First-principles data

PBEsol run on orthorhombic Al₂Sc₂B₃N₇ [Imm2, No. 44], in the Ga₂Al₂B₃N₇ lattice finished: computed energy band gap = 1.14 eV
MGGAC run on wurtzite-stannite copper zinc silicon sulfide finished: strong-absorption onset (α = 10 μm⁻¹) = 3.445 eV, reflectance at 589 nm = 20.26 %, n at 589 nm = 2.637, optical extinction coefficient at a wavelength of 589 nm = 0.001, n at 193 nm = 2.594, optical extinction coefficient at a wavelength of 193 nm = 1.237